DFT results

Task: estimate the r²SCAN result for holmium(III) sulfide (Ho2S3) (No. 62) (at 600 K).
Answer: lattice heat conductivity 1.8 W/m-K, κ_L (isotopically pure) 1.8 W/m-K, κ_L at 100 nm grain size 1.5 W/m-K, lattice thermal diffusivity (D_lat) 0.92 mm²/s, isochoric heat capacity Cv 1.92 MJ/(m³ K) and heat-capacity-weighted anharmonic linewidth-to-frequency ratio in percent 4.0

Task: estimate the r2SCAN+U result for 8H-Ba2CrTaO6 (at 600 K).
Answer: κ_lat (a axis) 3.1 W/m-K, b-direction phonon thermal conductivity k_ph 3.1 W/m-K and κ_L,c 3.0 W/m-K

Q: What does r2SCAN+U give for Ga2 Ni1 O6 Te1 (No. 15) (at 600 K)?
A: The lattice heat conductivity is 3.8 W/m-K, the κ_L (isotopically pure) is 3.9 W/m-K, the κ_L at 100 nm grain size is 3.0 W/m-K, the lattice thermal diffusivity (D_lat) is 1.2 mm²/s, the isochoric heat capacity Cv is 3.23 MJ/(m³ K) and the heat-capacity-weighted anharmonic linewidth-to-frequency ratio in percent is 4.0.

Task: estimate the r2SCAN+U result for 1T-Li2MnO2 (at 300 K).
Answer: κ_lat (a axis) 8.0 W/m-K, b-direction phonon thermal conductivity k_ph 8.0 W/m-K and κ_L,c 5.8 W/m-K